Calculated properties

WTi2Ge6 [C222, no. 21], (001) surface plane, 20.1 Å thick film by LDA => work function φ 4.20 eV